* trigonal TaAlN2 (space group P-3m1, #164): GGA-PBE E_f -0.95 eV/atom
* trigonal RuIr3Ni2Si3 (space group P3m1, #156): GGA-PBEsol E_f -0.20 eV/atom
* tetragonal LiAgF2 (space group I4_1/amd, #141): PET-MAD-S 1.6 (machine-learned potential) E_f -2.08 eV/atom
* orthorhombic Ca2OI2 (space group Cmmm, #65): GGA-PBEsol E_f -2.02 eV/atom
* tetragonal ScP2S4Cl (space group P4/mmm, #123): r²SCAN E_f -0.52 eV/atom
* RuIrNiAl (space group R3m): SevenNet-l3i5 (machine-learned potential) E_f -0.23 eV/atom
* tetragonal SrCuGaP2 (space group I-4m2, #119): PET-OMat-S (machine-learned potential) E_f -0.56 eV/atom
* orthorhombic K2AgVTe4 (space group Fddd, #70): AM05 E_f -0.53 eV/atom
* NbReMo2Se8 (space group Imm2): optB88-vdW E_f -0.66 eV/atom
* hexagonal KHgAs (space group P6_3/mmc, #194): WC (remark: doubtful: it includes the strain energy of another functional's geometry) E_f -0.45 eV/atom
* monoclinic In2Ga5As7 (space group Cm, #8), Cm-ordered, unlike-pair fraction 38%: PET-MAD-S 1.6 (machine-learned potential) E_f -0.41 eV/atom
* tetragonal Hf4NiAs (space group P4/mcc, #124): GGA-PBE E_f -0.55 eV/atom
* In2AuSb3 (space group P-3m1): SCAN (remark: doubtful: it includes the strain energy of another functional's geometry) E_f -0.10 eV/atom
* trigonal ordered WS0.5Se1.5 (space group P3m1, #156): r²SCAN (remark: doubtful: it includes the strain energy of another functional's geometry) E_f -0.66 eV/atom
* rhombohedral ordered Sc0.8Ga0.2N (space group R-3m, #166): LDA E_f -1.92 eV/atom
* SrCaHfIrO6 (space group I-4): MACE-MPA-0 (machine-learned potential) E_f -2.65 eV/atom